transition-state theory on optB88-vdW//r2SCAN+rVV10 gives the reaction [C2H2N3]* + HfCl4 → Cl* + [C2H2N3]HfCl3 at a full inhibitor layer of 1,2,4-triazole (bound by triazole + OH* → C2H2N3* + H2O; 3.4 per nm²), less one molecule per cell, on amorphous SiO2 surface bearing 4.1 OH groups per nm² (1.45 nm² cell, gas at 10 Pa) (remark: not checked against measurements; one patch of a glass that a learned potential made; the slab has a lower form; with estimated vibrations) a log10 of the net rate per site in s⁻¹ at 150 °C, for this reaction in the absence of competing ones of -4.6, a log10 of the net rate per site in s⁻¹ at 250 °C, for this reaction in the absence of competing ones of -1.2 and a log10 of the net rate per site in s⁻¹ at 350 °C, for this reaction in the absence of competing ones of -0.2.